{"formula": "YTaO4", "sg": "P21/c, No. 14", "xc": "GGA-PBE", "remark": "doubtful", "harmonic average of the effective mass of holes over crystal directions [m₀]": 2.208}
{"formula": "Ag3BO3", "sg": "R32, No. 155", "case": "+2.4% uniaxial strain along [0001]", "xc": "DFT-LDA", "remark": "doubtful: the average over energy may be far from the value at the Fermi level itself, and can even change the other way", "DOS within ~0.2 eV of EF [states/eV per atom]": 0.242}
{"formula": "SnPbSi2O8", "sg": "Pmmm, No. 47", "xc": "GGA-PBE", "enthalpy of formation [eV/atom]": -1.61}
{"formula": "MnZnO3", "sg": "R32, No. 155", "case": "+3% biaxial strain in the (0001) plane, other dimensions held", "xc": "DFT-LDA", "calculated minimum direct band gap [eV]": 1.072}
{"formula": "Ba3Ti2ZrO9", "sg": "Cmmm, No. 65", "case": "-1.6% biaxial strain in the (001) plane", "xc": "r²SCAN", "remark": "doubtful", "harmonic average of the effective mass of holes over crystal directions [m₀]": 1.295}
{"formula": "TaNbP2", "sg": "P-6, No. 174", "xc": "GGA-PBEsol", "remark": "doubtful: it includes the strain energy of another functional's geometry", "enthalpy of formation [eV/atom]": -0.45}
{"formula": "AuLiTe4", "sg": "P2/c, No. 13", "xc": "MACE-MPA-0 (machine-learned potential)", "lowest ω_opt(Γ) (< 0 if imaginary) [cm⁻¹]": 37.30}
{"formula": "VHI", "sg": "P63/mmc", "case": "at 4 GPa", "xc": "GGA-PBE", "volume strain εV [%]": -8.765}
{"formula": "GeSnSe4", "sg": "Imma, No. 74", "xc": "GGA-PBEsol", "remark": "without LO-TO splitting", "highest optical phonon frequency at Γ [cm⁻¹]": 238}
{"formula": "WMoP3Sb", "sg": "Cm, No. 8", "xc": "BLYP", "enthalpy of formation [eV/atom]": -0.07}
{"formula": "CsGeBrI2", "sg": "P4/mmm, No. 123", "xc": "rev-vdW-DF2", "lowest ω_opt(Γ) (< 0 if imaginary) [cm⁻¹]": -106.6}
{"formula": "W3MoGeSi7", "sg": "Amm2", "case": "+3% biaxial strain in the (010) plane", "xc": "r²SCAN", "calculated energy gap [eV]": 0.00}